Calculated properties

r²SCAN gives a (110)-oriented surface of Pt5Cr in P4/mmm (7.7 Å slab) an average nearest-neighbor distance of 2.681 Å, a slab thickness d between the centres of the outermost atoms of 6.324 Å and a shortest interatomic distance d_min of 2.606 Å.